Calculated properties

Q: What does MACE-MPA-0 (machine-learned potential) give for BaNbO6Ta (Cm)?
A: The formation energy from the elements is -3.03 eV atom⁻¹.

Task: estimate the DFT-PBEsol result for BeTe2Zn (P3m1).
Answer: electron band mass 0.34 m_0

Q: What does DFT-PBEsol give for PuCl3 (P63/m) (+4.5% biaxial strain in the (0001) plane) (remark: doubtful)?
A: The density of states within about 0.2 eV of the Fermi energy is 2.409 states/eV per atom and the spin polarization around the Fermi energy is 100 %.

Q: What does HSE06+D3(BJ) give for SNF (P-421c) (at 4 GPa) (remark: without LO-TO splitting)?
A: The top zone-centre optical mode is 1223 cm-1.

Q: What does PBE0 give for BiGe2SbSe5 (R3m) (remark: doubtful)?
A: The computed lowest direct bandgap is 0.714 eV.

Q: What does DFT-PBEsol give for CSi5 (P-6m2) (remark: without LO-TO splitting)?
A: The top zone-centre optical mode is 718 cm-1.

Q: What does DFT-HSE06 give for CClO2Pb (C2/m) (biaxially strained by -1% in the (010) plane)?
A: The computed electronic band gap is 4.28 eV.

Task: estimate the DFT-HSE06 result for ordered GaP0.8Sb0.2 (Cm).
Answer: formation energy from the elements -0.43 eV atom⁻¹

Task: estimate the DFT (LDA) result for AgAuBaSe4Si (C2).
Answer: formation energy from the elements -0.74 eV atom⁻¹

Q: What does PET-OMat-S (machine-learned potential) give for Cu2LaY (P4/mmm)?
A: The modulus of rigidity (Hill average) is 24.08 GPa, the Hill Young's modulus EH is 63.87 GPa, the c11 is 86.43 GPa, the c12 is 47.05 GPa, the c13 is 46.58 GPa and the c33 is 98.70 GPa.

Task: estimate the DFT-PBEsol result for MgNiP (I4/mmm).
Answer: resistivity ρ at 300 K 11.1 μΩ cm

Q: What does MACE-MPA-0 (machine-learned potential) give for Ga2PtRh3 (P2/m) (biaxially strained by +3% in the (001) plane)?
A: The strain energy per atom is 22.88 meV atom⁻¹ and the half-trace of the in-plane stress tensor (compression negative) is 7.856 GPa.

Task: estimate the r2SCAN+D3(BJ) result for 4H-S2Sn (+2.25% [1-100]/[11-20] shear strain).
Answer: lowest zone-center optical phonon frequency (negative if imaginary) 25.74 cm-1

Q: What does PET-OMat-S (machine-learned potential) give for HgMgS4Zn2 (I-42m)?
A: The bulk modulus K is 60 GPa.

Q: What does DFT-PBEsol give for HfO6Sn2 (P-31m) (-1.2% uniaxial strain parallel to [0001]) (remark: without LO-TO splitting)?
A: The top zone-centre optical mode is 708 cm-1.

Task: estimate the DFT-PBEsol result for AsMg2PSb2Si2 (C2) (remark: doubtful).
Answer: static k value 14.2

Task: estimate the PBEsol+SOC result for In2LaNdO2 (Imma).
Answer: total magnetic moment per atom 0.54 μ_B/atom

Q: What does DFT-r2SCAN give for La3Y3In3Mg2Al (Imm2)?
A: The formation energy from the elements is -0.46 eV atom⁻¹.

Q: What does DFT-PBEsol give for SrTiSi2O7 (Cmcm)?
A: The lowest zone-center optical phonon frequency (negative if imaginary) is 64.26 cm-1, the orientationally averaged electronic relative permittivity εr,∞ is 3.307 and the isotropically averaged refractive index n(λ → ∞) is 1.818.

Q: What does DFT-PBEsol give for SbLaO3 (R3m)?
A: The polycrystalline transverse sound velocity is 1.675 km s⁻¹ and the elastic Debye temperature θD is 205.7 K.

Task: estimate the DFT-PBEsol result for BiBr3Cl3HgK (P1) (remark: doubtful: it relaxed to a cell whose proportions differ from the given one's by over 8%).
Answer: direction-averaged hole mass mh (harmonic mean) 2.523 m_0, modulus of rigidity (Hill average) 3.95 GPa, Hill Young's modulus EH 10.55 GPa, Poisson's ratio from the Hill-averaged bulk and shear moduli 0.334 and longitudinal sound velocity vl (polycrystalline) 1.912 km s⁻¹

Q: What does HSE06+BSE give for AsF6K (R-3) (-1.5% uniaxial strain parallel to [0001])?
A: The EB of the lowest-lying direct exciton is 3.602 eV, the optical gap (lowest bright exciton) is 5.780 eV and the index of refraction at 589 nm (excitons included) is 1.480.

Task: estimate the vdW-DF-cx result for P2YZr (P4/mmm).
Answer: cell volume per atom 20.0 Å3/atom

Task: estimate the r2SCAN+D3(BJ) result for La6LuO2Sc (Fm-3m) (biaxially strained by +1% in the (001) plane).
Answer: density of states within about 0.2 eV of the Fermi energy 0.825 states/eV per atom, strain energy per atom 1.603 meV atom⁻¹ and half-trace of the in-plane stress tensor (compression negative) 0.956 GPa